Simulation summary

According to HSE12s, the (1 0 1) facet of Ga6La (space group P4/nbm) (11.8 Å thick layer) has a DOS within ~0.2 eV of E_F of 0.252 states/eV per atom.
According to hybrid DFT (HSE06), the (0 1 0) facet of Sc5YS6 (space group C2/m) (16.5 Å thick layer) has a DOS within ~0.2 eV of E_F of 0.340 states/eV per atom.